{"compound": "Pb₂WO₅", "space_group": "C2/m", "method": "DFT (r2SCAN)", "directionally averaged hole effective mass (harmonic mean) [m_0]": 2.012}
{"compound": "KCu₂NbSe₄", "space_group": "Ama2", "method": "SCAN", "remark": "doubtful", "directionally averaged hole effective mass (harmonic mean) [m_0]": 0.931}
{"compound": "ordered Ba₀.₅Sr₀.₅ZrO₃", "space_group": "Amm2", "system": "(001) in-plane biaxial strain of +1%", "method": "DFT-PBEsol", "remark": "doubtful", "directionally averaged hole effective mass (harmonic mean) [m_0]": 1.267}
{"compound": "Sr2HfPbO6", "space_group": "I4/m", "method": "PW91", "remark": "doubtful", "directionally averaged hole effective mass (harmonic mean) [m_0]": 2.885}
{"compound": "ordered W₀.₅Mo₀.₅S₂", "space_group": "P-6m2", "system": "+1% [11-20] uniaxial strain", "method": "PBE+D3(BJ)", "directionally averaged hole effective mass (harmonic mean) [m_0]": 0.656, "E_strained − E_unstrained [meV/atom]": 1.128, "stress along the uniaxial loading direction (positive for tension) [GPa]": 2.204}
{"compound": "BaSrTi2O6", "space_group": "Cm", "system": "+1.8% shear strain between [100] and [010]", "method": "DFT-PBE", "directionally averaged hole effective mass (harmonic mean) [m_0]": 1.323, "E_strained − E_unstrained [meV/atom]": 0.139, "shear component of the stress tensor [GPa]": 0.288}
{"compound": "Cd₃SeTe₂", "space_group": "Imm2", "system": "(010) in-plane biaxial strain of -1.5%", "method": "r2SCAN+rVV10", "directionally averaged hole effective mass (harmonic mean) [m_0]": 0.212, "E_strained − E_unstrained [meV/atom]": 3.441, "mean in-plane stress σ∥ (positive = tensile) [GPa]": -1.019}
{"compound": "GeSi6C7", "space_group": "R3m", "system": "-0.5% uniaxial strain along [11-20]", "method": "GFN1-xTB (tight binding)", "directionally averaged hole effective mass (harmonic mean) [m_0]": 0.917}
{"compound": "Ga₅AlP₂As₄", "space_group": "R3", "method": "DFT-PBEsol", "directionally averaged hole effective mass (harmonic mean) [m_0]": 0.178}
{"compound": "ordered GeS₀.₂₅Se₀.₅Te₀.₂₅", "space_group": "Pm", "system": "+4.5% axial strain along [001] at fixed cross-section", "method": "rev-vdW-DF2", "remark": "doubtful", "directionally averaged hole effective mass (harmonic mean) [m_0]": 0.657}
{"compound": "ordered Sn₀.₅Si₀.₅O₂", "space_group": "C2", "method": "DFT-PBEsol", "directionally averaged hole effective mass (harmonic mean) [m_0]": 1.964}
{"compound": "ordered MgSe₀.₂Te₀.₈", "space_group": "R3m", "method": "DFT-PBEsol", "directionally averaged hole effective mass (harmonic mean) [m_0]": 0.461}
{"compound": "ordered Si₀.₅Ge₂.₅N₄", "space_group": "Pm", "system": "(001) in-plane biaxial strain of -3%", "method": "DFT-PBEsol", "remark": "doubtful", "directionally averaged hole effective mass (harmonic mean) [m_0]": 2.723}
{"compound": "KLaZr₂O₆", "space_group": "I-42m", "system": "(001) biaxial strain, ε∥ = +2.4%, ε⊥ = 0", "method": "r2SCAN+rVV10", "directionally averaged hole effective mass (harmonic mean) [m_0]": 1.406}
{"compound": "2H-MoTe₂", "space_group": "P6₃/mmc", "system": "(0001) in-plane biaxial strain of +0.75%", "method": "DFT (LDA)", "directionally averaged hole effective mass (harmonic mean) [m_0]": 1.391}
{"compound": "Ge₂SiN₄", "space_group": "Cc", "system": "strained +3.38% in shear between [010] and [001]", "method": "DFT-PBEsol", "remark": "doubtful", "directionally averaged hole effective mass (harmonic mean) [m_0]": 1.343}